When the Zr_Zn defect in sphalerite TeZn is calculated with DD-RSH-CAM, the distance from the Zr atom to its nearest neighbour, Te (charge +2) is 2.74 Å, the displacement of the Zr atom from the lattice site (charge +2) is 0.14 Å, the distance from the Zr atom to its nearest neighbour, Te (charge +1) is 2.78 Å, the displacement of the Zr atom from the lattice site (charge +1) is 0.12 Å, the distance from the Zr atom to its nearest neighbour, Te (charge 0) is 2.89 Å and the displacement of the Zr atom from the lattice site (charge 0) is 2.42 Å.